Computed values

gaseous IrCl(CO) (name: carbonylchloroiridium) was studied in binary-encounter-Bethe (BEB) theory on Hartree-Fock orbitals with an ωB97M-V threshold (remark: not checked against measurements; Hartree-Fock's electronic state may differ from DFT's), where its rate coefficient for ionization by electron impact (Maxwell–Boltzmann distribution, k_BT_e = 2 eV) equals 2.7e-16 m³/s, its rate coefficient for ionization by electron impact (Maxwell–Boltzmann distribution, k_BT_e = 3 eV) equals 2.3e-15 m³/s, its rate coefficient for ionization by electron impact (Maxwell–Boltzmann distribution, k_BT_e = 5 eV) equals 1.5e-14 m³/s and its rate coefficient for ionization by electron impact (Maxwell–Boltzmann distribution, k_BT_e = 10 eV) equals 7.7e-14 m³/s.

A defect pair of a substitutional C impurity at the O site and a substitutional Ta impurity at the Hf site in monoclinic HfO₂ (charge +3, at a 3-fold site of O, C1 symmetry, atom: the defect's C, with 2 O, 1 Ta and 2 Hf as neighbours) was studied in r2SCAN meta-GGA (remark: the structure may be metastable in r2SCAN), where its largest principal self-force constant with all other atoms frozen equals 34.4 eV/Å², its on-site force constant along the intermediate principal axis (all other atoms fixed) equals 19.9 eV/Å² and its on-site force constant along the softest direction (all other atoms fixed) equals 8.10 eV/Å².

Within HSE06 ΔSCF on r2SCAN+rVV10 geometries, a C atom (in C4H12NOSi; bonded to 2 H, N and C; one of 2 alike) of the adsorbed product of the step O-SiH2(NEt2)* + N2O → O-SiH(NEt2)(OH)* + N2 (earlier: SiH2(NEt2)2 binds at O-H and loses NEt2 as HNEt2) on α-cristobalite SiO₂ (101) with silanol number α_OH = 4.9 nm⁻² (single silanols) (coverage 0.61 per nm²) (remark: not checked against measurements; the product may have lower forms) is found to have a core-level C 1s binding-energy shift (relative to C bonded to 2 H, N and C in gaseous SiH2(NEt2)2) of -0.20 eV.

A Mg substitutional in C (space group Fd3̄m, cubic) (charge 0, spin 1, about C3v symmetry, nucleus: C with 4 C at 1.48 to 1.56 Å, 1.48 Å from the atom with the most spin, mean of 3 alike) was studied in HSE06 hybrid DFT, where its ¹³C hyperfine A-tensor eigenvalue closest to zero equals -6.29 MHz, its A(¹³C) principal value (second largest in magnitude) equals -8.83 MHz, its principal ¹³C hyperfine coupling constant of largest magnitude equals -9.34 MHz and its core-polarization correction to the ¹³C Fermi-contact hyperfine coupling equals 0.36 MHz.

Within HISS, a defect pair of antisite Si on the N sublattice and a vacant N site in beta-Si₃N₄ (on the N site with 3 Si neighbours at a mean 1.73 Å and the N site with 3 Si neighbours at a mean 1.74 Å, net spin 1 μB at charge +1 and 0 μB at charge 0, in a metastable form at charge 0) (remark: such values missed their lab check) is found to have a full width at half maximum of the emission band at 0 K for electron capture at charge +1 of 0.61 eV and a full width at half maximum of the emission band at 0 K for hole capture at charge 0 of 0.61 eV.

Within r2SCAN with semicore states, an O atom (bonded to 2 In and 2 Zn at 1.96 to 2.15 Å) in a-InGaZnO₄ at a low density of 5.53 g/cm³ (defect-free, quenched sample 6) (remark: such values missed their lab check; a learned potential made the glass; the sign means little, as η is near 1) is found to have a NQCC C_Q for ¹⁷O of -2.59 MHz.

free-standing wz-AlN(0001) (bulk space group P6_3mc, thickness of 2 cation layers) (2×2 cell, with 1 × (N³⁻ added on the positive face and N³⁻ taken off on the negative face) per 33 Å² cell, faces named by its polarization as cut) was studied in r2SCAN+rVV10 (remark: not checked against measurements; the film left that phase as it relaxed, and what it became depends on the search; the phase may yet survive in DFT), where its separation of cation layers 1 and 2 (layer 1 at the face with positive polarization charge) equals 2.410 Å.

a substitutional fluorine impurity (F_O) in an amorphous oxide of In and Ga in the atomic ratio 1:1 (at an O site originally bonded to Ga at 1.90 Å, Ga at 1.92 Å, In at 2.24 Å) was studied in HSE06 hybrid DFT (remark: a learned potential made the glass; not checked against measurements; one site in one model; may include the glass's own relaxation), where its transition level (−/+) below E_c equals -0.69 eV.

Within RPBE//rev-vdW-DF2, the reaction CH2NH2* → CH2* + NH2* on Si-terminated TiSi(210) (axes b < c < a) is found to have an E_a from the adsorbed reactant of 1.03 eV.

a-HfO₂/a-InGa₃Zn₂O₈ interface with a nearby oxygen vacancy (2.6 Å into the amorphous InGa3Zn2O8 from interface 2, total charge +1, reaction: H in the O vacancy → the vacancy + H on a nearby anion) was studied in HSE06 + transition-state theory with a kT/h prefactor (remark: one path at one site in one model; the products have a lower arrangement; not checked against measurements), where its log10(k_reverse [s⁻¹]) at 125 °C, incl. ZPE equals 9.6 and its log10(k_reverse [s⁻¹]) at 400 °C, incl. ZPE equals 11.2.

Within ωB97M-V//PBE0-D3(BJ), gaseous NiBr2 is found to have a ground-state spin multiplicity of 3.

a vacuum-separated ZrO₂ (011) slab containing 8 cation planes and constructed from the non-centrosymmetric orthorhombic structure (space group Pca2_1) (polar axis c, with 2 H2O taken up on each face and 1 × (H⁺ taken off on the positive face and H⁺ added on the negative face) per 38 Å² cell) was studied in r2SCAN+rVV10 (remark: not checked against measurements), where its mean metal–ligand bond distance ⟨d⟩ in metal layer 7 numbered from the positive polar face equals 2.144 Å and its mean metal–ligand bond distance ⟨d⟩ in metal layer 8 numbered from the positive polar face equals 2.121 Å.